| Formula | Space group | Case | Theory | Share of the equilibrium shape on {01−3} [%] |
|---|---|---|---|---|
| Lu2ZrO5 | P-1 | face: (0 1 -3) | DFT-r2SCAN | 25 |